Compound & Symmetry & Case & Method & Result \\
\hline
CrTiSiN & R3m, no. 160 & - & PBEsol+DMFT & maximum PM-phase persistent d-shell moment 1.405 Bohr magnetons; largest equal-time local magnetic moment of any d shell 2.365 Bohr magnetons; quasiparticle mass renormalization 2.129 \\
AlB2-type chromium diboride & P6/mmm, no. 191 & $\mathrm{Sn_{Cr}}$ center, 1-in-8 replacement & PBEsol+DMFT & maximum PM-phase persistent d-shell moment 1.532 Bohr magnetons; largest equal-time local magnetic moment of any d shell 2.395 Bohr magnetons \\